| Formula | Case | Method | Remark | net Bader charge of the oxygen atom in the ground state [e] | Atoms-in-molecules (AIM) charge on O with the core vacancy present and its charge counted [e] |
|---|---|---|---|---|---|
| amorphous SiO2 after drying, with 1.4 free OH/nm² and exposed, strained Si centers | surface O atom (bonded to 3 Si; 3.6 Å below the adsorbate-free surface's top heavy atom) beside intact adsorbed BF3, adsorbed at a surface density of 0.69 × 10¹⁴ per cm² | r2SCAN on r2SCAN+rVV10 geometries | one small patch, and a learned potential made the glass; the surface is metastable, as it has a lower form; at best metastable, as a reacted form is lower | -1.67 | -0.99 |